Simulation summary

Calculations on gaseous VI3 (name: vanadium triiodide) with binary-encounter-Bethe (BEB) theory on Hartree-Fock orbitals with an ωB97M-V threshold (remark: not checked against measurements; its ionization threshold is unsure) yield a total electron impact ionisation cross-section at 10 eV of 0.0765 Å².

Calculations on the gas-phase reaction Si(OCH3)3(CH2CH2CH3) + Si(OH)(OSiH3)3 → Si(OH)(OCH3)2(CH2CH2CH3) + Si(OCH3)(OSiH3)3 (second reactant: a molecular model of a lone silanol; surface modeled: silica) with PW6B95-D3(BJ)//ωB97X-D3(BJ) (remark: not checked against measurements; one step's saddle wasn't found in DFT) yield a 298 K enthalpy of the transition structure for elementary step 1 of 2 on the singlet PES relative to infinitely separated reactants of 42.7 kJ mol⁻¹.

Calculations on the recoil ejection of SiF(NH2) from the surface of a-Si₃N₄ with NH₂ and NH (reconstructed) + 3.4 HF nm⁻² (SiF(NH₂) launched as a whole with 14.58 eV along the outward normal, its Si having 2 bonds to surface N and lying 2.02 Å below the outermost atom, 1.16 nm² surface cell, T = 0 K, single trajectory) with r²SCAN molecular dynamics (remark: a learned potential made the glass) yield a z(8.08 fs) − z(0) for SiF(NH₂) of 0.520 Å, a z(16.67 fs) − z(0) for SiF(NH₂) of 1.00 Å, a z(29.27 fs) − z(0) for SiF(NH₂) of 1.54 Å, a z(47.19 fs) − z(0) for SiF(NH₂) of 2.00 Å, a z(81.17 fs) − z(0) for SiF(NH₂) of 2.52 Å and a z(119.64 fs) − z(0) for SiF(NH₂) of 3.02 Å.

Calculations on the etch step (*Si)3CH + HF(g) + H2O(g) → (*Si)3CF + H2(g) + H2O(g) (HF replacing H, with H2O as the proton's relay) on 4H-SiC(0001̄):H (1 H per top C) (computational cell spanning 0.98 nm² in the surface plane) with r²SCAN+rVV10 (remark: on the hexagonally stacked one of this polytype's two terraces) yield an energy of the highest occupied state of the initial slab, referenced to vacuum of -4.09 eV, a vacuum-aligned LUMO level of the starting slab of -1.16 eV, an E_HOMO of the reacted slab (E_vac = 0, any gas product removed) of -4.50 eV and an E_LUMO − E_vac of the slab (after the step, any gaseous product desorbed) of -1.63 eV.